DFT results

a-InGaZnO$_{4}$ slab with 6.9 surface OH per nm², butanethiol adsorbed, A = 1.16 nm² per cell / r²SCAN+rVV10 (remark: one patch of a glass that a learned potential made; the slab has a lower form) / minimum S(molecule)–Ga(surface) distance: 2.69 Å / minimum H(molecule)–O(surface) distance: 1.97 Å / q$_{Bader}$ of the adsorbed molecule: 0.09 e